{"compound": "a Si dangling bond (backed by two Si and one O) near the interface of Al2O3 on Si(001)", "system": "0.6 Å into the Si from interface 1, the upper (001) face of Si against Al2O3, total charge 0, reaction: among the atoms of Si-H + HCl, a step that breaks Si-H and O-H and forms Si-Cl, Al-O and H-H", "method": "HSE06 + transition-state theory with a kT/h prefactor", "remark": "one path at one site in one model; a more direct path may be much lower; the products have a lower arrangement; not checked against measurements", "log10 of the backward rate constant in s⁻¹, including ZPE correction, at 125 °C": 5.1, "log10 of the backward rate constant in s⁻¹, including ZPE correction, at 400 °C": 8.5}
{"compound": "O3≡Si• dangling bond near the SiO2/Si0.75Ge0.25(001) interface, with the Si0.75Ge0.25 pseudomorphically strained to Si", "system": "3.6 Å into the amorphous SiO2 from interface 2, total charge 0, reaction: Si• + H2O → Si-OH + H", "method": "r2SCAN + transition-state theory with a kT/h prefactor", "remark": "one path at one site in one model; the bonds that change differ from those named; the released atom ends up bonded, not free; more than one step, with one saddle converged; not checked against measurements", "log10 of the backward rate constant in s⁻¹, including ZPE correction, at 125 °C": -9.3, "log10 of the backward rate constant in s⁻¹, including ZPE correction, at 400 °C": 0.0}
{"compound": "Si dangling bond with three Si back-bonds in the near-interface region of Si(001) covered by HfO2", "system": "0.7 Å into the Si from interface 2, the lower (001) face of Si against HfO2, total charge 0, reaction: Si• + H2S → Si-SH + H", "method": "r2SCAN+rVV10 + transition-state theory with a kT/h prefactor", "remark": "one path at one site in one model; a route with other bond changes is lower; the released atom ends up bonded, not free; not checked against measurements", "log10 of the backward rate constant in s⁻¹, including ZPE correction, at 125 °C": 1.6, "log10 of the backward rate constant in s⁻¹, including ZPE correction, at 400 °C": 6.4}
{"compound": "a regular Al-O bond near the interface of Al2O3 on As-terminated In0.5Ga0.5As(001)", "system": "1.0 Å into the amorphous Al2O3 from interface 1, the upper As-terminated (001) face of In0.5Ga0.5As against Al2O3, total charge 0, reaction: Al-O + HCl → Al-Cl + H-O", "method": "r2SCAN + transition-state theory with a kT/h prefactor", "remark": "one path at one site in one model; the bonds that change differ from those named; an end point may not be fully relaxed; more than one step, with one saddle converged; not checked against measurements", "log10 of the backward rate constant in s⁻¹, including ZPE correction, at 125 °C": -9.4, "log10 of the backward rate constant in s⁻¹, including ZPE correction, at 400 °C": -0.1}
{"compound": "near-interface Ge dangling-bond defect backed by one Ge and two Si at SiO2 on relaxed Si0.25Ge0.75(001)", "system": "0.9 Å into the Si0.25Ge0.75 from interface 1, total charge 0, reaction: Ge-H + H2O → Ge-OH + H2", "method": "HISS + transition-state theory with a kT/h prefactor", "remark": "one path at one site in one model; the products have a lower arrangement; not checked against measurements", "log10 of the backward rate constant in s⁻¹, including ZPE correction, at 125 °C": -2.1, "log10 of the backward rate constant in s⁻¹, including ZPE correction, at 400 °C": 4.3}
{"compound": "SiO2 on Si0.5Ge0.5(001) strained to Si", "system": "Si dangling bond (backed by two Si and one Ge, a centre of the Pb family) near the interface, 0.9 Å into the Si0.5Ge0.5 from interface 1, total charge 0, reaction: Si-H → bare Si + H in a nearby bond", "method": "HISS + transition-state theory with a kT/h prefactor", "remark": "one path at one site in one model; more than one step, with one saddle converged; the products have a lower arrangement; the same calculation in HSE06 missed its lab check", "log10 of the backward rate constant in s⁻¹, including ZPE correction, at 125 °C": 4.8, "log10 of the backward rate constant in s⁻¹, including ZPE correction, at 400 °C": 8.4}
{"compound": "O-vacancy defect near the Al-doped HfO2/SiO2/Si(001) interfaces", "system": "2.3 Å into the amorphous SiO2 from interface 2, the first interface of SiO2 with HfO2, total charge 0, reaction: Si-Si + H2 → Si-H + H-Si", "method": "HISS + transition-state theory with a kT/h prefactor", "remark": "one path at one site in one model; an end point may not be fully relaxed; not checked against measurements", "log10 of the backward rate constant in s⁻¹, including ZPE correction, at 125 °C": -24.3, "log10 of the backward rate constant in s⁻¹, including ZPE correction, at 400 °C": -8.9}
{"compound": "dangling bond of Si3≡Si• type near the Si(001)/SiO2 interface (model 3)", "system": "0.8 Å into the Si from interface 2, total charge 0, reaction: Si• + HCl → Si-Cl + H", "method": "RPBE + transition-state theory with a kT/h prefactor", "remark": "one path at one site in one model; the released atom ends up bonded, not free; may include a change elsewhere in the stack; not checked against measurements", "log10 of the backward rate constant in s⁻¹, including ZPE correction, at 125 °C": 0.7, "log10 of the backward rate constant in s⁻¹, including ZPE correction, at 400 °C": 5.9}
{"compound": "Ga DB backed by three N atoms near the interface of SiO2 with the polar faces of GaN", "system": "0.7 Å into the GaN from interface 1, the Ga face, (0001), of GaN against SiO2, total charge 0, reaction: among the atoms of Ga-H + H′2, a step that breaks Ga-O, Ga-H and H-H and forms Ga-H and H-H", "method": "r2SCAN+rVV10 + transition-state theory with a kT/h prefactor", "remark": "one path at one site in one model; a more direct path may be much lower; the products have a lower arrangement; not checked against measurements", "log10 of the backward rate constant in s⁻¹, including ZPE correction, at 125 °C": 10.6, "log10 of the backward rate constant in s⁻¹, including ZPE correction, at 400 °C": 11.8}
{"compound": "O vacancy near the interface of orthorhombic HfO2(100) on amorphous SiO2", "system": "1.9 Å into the amorphous SiO2 from interface 1, total charge 0, reaction: Si-Si + H2 → Si-H + H-Si", "method": "r2SCAN+rVV10 + transition-state theory with a kT/h prefactor", "remark": "one path at one site in one model; may include a change elsewhere in the stack; the products have a lower arrangement; not checked against measurements", "log10 of the backward rate constant in s⁻¹, including ZPE correction, at 125 °C": -10.3, "log10 of the backward rate constant in s⁻¹, including ZPE correction, at 400 °C": -0.6}
{"compound": "a Si dangling bond (backed by two Si and one Ge) near the interface of HfO2/SiO2 on Si0.5Ge0.5(001) strained to Si", "system": "0.5 Å into the Si0.5Ge0.5 from interface 1, the upper (001) face of Si0.5Ge0.5 against SiO2, total charge +1, reaction: Si-H → bare Si + H in a nearby bond", "method": "r2SCAN + transition-state theory with a kT/h prefactor", "remark": "one path at one site in one model; the products have a lower arrangement; a carrier stays in the bands, so the reacting atoms have another charge; the same calculation in HSE06 missed its lab check", "log10 of the backward rate constant in s⁻¹, including ZPE correction, at 125 °C": 6.0, "log10 of the backward rate constant in s⁻¹, including ZPE correction, at 400 °C": 9.0}
{"compound": "near-interface O vacancy in a-SiO2/β-Ga2O3(-201)", "system": "5.1 Å into the amorphous SiO2 from interface 1, total charge 0, reaction: Si-Si + H2 → Si-H + H-Si", "method": "r2SCAN + transition-state theory with a kT/h prefactor", "remark": "one path at one site in one model; not checked against measurements", "log10 of the backward rate constant in s⁻¹, including ZPE correction, at 125 °C": -18.0, "log10 of the backward rate constant in s⁻¹, including ZPE correction, at 400 °C": -5.1}
{"compound": "trivalent Si center back-bonded to two N atoms and one O atom near the Si(001)/Si2N2O interface", "system": "3.4 Å into the amorphous Si2N2O from interface 2, total charge 0, reaction: Si• + HF → Si-F + H", "method": "r2SCAN+rVV10 + transition-state theory with a kT/h prefactor", "remark": "one path at one site in one model; the released atom ends up bonded, not free; an end point may not be fully relaxed; more than one step, with one saddle converged; not checked against measurements", "log10 of the backward rate constant in s⁻¹, including ZPE correction, at 125 °C": -12.7, "log10 of the backward rate constant in s⁻¹, including ZPE correction, at 400 °C": -2.0}
{"compound": "near-interface In dangling bond back-bonded to two As and two O atoms at Al2O3 on In-terminated InAs(001)", "system": "1.0 Å into the InAs from interface 1, the upper cation-terminated (001) face of InAs against Al2O3, total charge +1, reaction: In-H + H on an anion → bare In + H2", "method": "HSE06 + transition-state theory with a kT/h prefactor", "remark": "one path at one site in one model; may include a change elsewhere in the stack; not checked against measurements", "log10 of the backward rate constant in s⁻¹, including ZPE correction, at 125 °C": -1.1, "log10 of the backward rate constant in s⁻¹, including ZPE correction, at 400 °C": 4.9}
{"compound": "O vacancy near the interface of orthorhombic Hf0.5Zr0.5O2(100) on amorphous Al2O3", "system": "0.8 Å into the orthorhombic Hf0.5Zr0.5O2 from interface 1, total charge 0, reaction: the O vacancy + H2 → 2 H on its cations", "method": "HISS + transition-state theory with a kT/h prefactor", "remark": "one path at one site in one model; the bonds that change differ from those named; a carrier stays in the bands, so the reacting atoms have another charge; not checked against measurements", "log10 of the backward rate constant in s⁻¹, including ZPE correction, at 125 °C": 5.9, "log10 of the backward rate constant in s⁻¹, including ZPE correction, at 400 °C": 9.0}
{"compound": "V_O defect in the interface region of Al2SiO5 on GaN(0001)", "system": "3.0 Å into the amorphous Al2SiO5 from interface 1, the Ga face, (0001), of GaN against Al2SiO5, total charge +1, reaction: H in the O vacancy → the vacancy + H on a nearby anion", "method": "HISS + transition-state theory with a kT/h prefactor", "remark": "one path at one site in one model; the products have a lower arrangement; not checked against measurements", "log10 of the backward rate constant in s⁻¹, including ZPE correction, at 125 °C": 2.4, "log10 of the backward rate constant in s⁻¹, including ZPE correction, at 400 °C": 6.9}
{"compound": "Si(001)/Si4O5N2 system", "system": "Si dangling bond (backed by three Si, a model of the Pb1 centre) near the interface, 1.0 Å into the Si from interface 2, total charge +1, reaction: Si-H → H in one of that atom's back bonds", "method": "HSE06 + transition-state theory with a kT/h prefactor", "remark": "one path at one site in one model; the bonds that change differ from those named; this method missed its lab check", "log10 of the backward rate constant in s⁻¹, including ZPE correction, at 125 °C": 7.9, "log10 of the backward rate constant in s⁻¹, including ZPE correction, at 400 °C": 10.2}